Calculated properties

Sc₇Mg (P6̄m2) / LDA / energy of mixing from Sc and Mg in the P63/mmc structure: 27.76 meV/atom